Simulation summary

Formula  Symmetry  Case  Method  Remark  Result
Y$_{2}$ZnCrO$_{6}$  P2$_{1}$/c, No. 14  -  PBE+U  -  average volume per atom 11 Å³/atom
2H-WSe2  P63/mmc  +1% biaxial strain in the (0001) plane  DFT-LDA  -  softest optical mode frequency at q = 0 (negative if unstable) 24.82 cm-1
Hf2TiSe6  P-3m1  +2.4% biaxial strain in the (11-20) plane  PBE+D3(BJ)  -  perpendicular strain ε$_{⊥}$ along the (11-20) normal -0.611 %
W$_{3}$MoS$_{4}$Se$_{4}$  Pmm2, No. 25  +2% biaxial strain in the (010) plane, other dimensions held  PET-OMat-S+D3(BJ) (machine-learned potential)  -  strain energy 11.49 meV/atom; mean in-plane stress σ$_{∥}$ (positive = tensile) 4.708 GPa
Hf2NbO6  P-3m1  +3% biaxial strain in the (0001) plane  DFT (r2SCAN)  doubtful: the average over energy may be far from the value at the Fermi level itself, and can even change the other way  electronic DOS in a window of about ±0.2 eV centered on the Fermi energy 0.729 states/eV per atom
CuCo$_{4}$Ni$_{3}$  P-4m2, No. 115  -  DFT (PBEsol)  -  average volume per atom 10 Å³/atom
Mg3Zn2O5  R-3m  at 8 GPa  r2SCAN+rVV10  -  calculated VBM–CBM gap 3.4 eV
Ba$_{3}$Zr$_{2}$HfO$_{9}$  P4/mmm, No. 123  -  DFT (r2SCAN)  -  average volume per atom 15 Å³/atom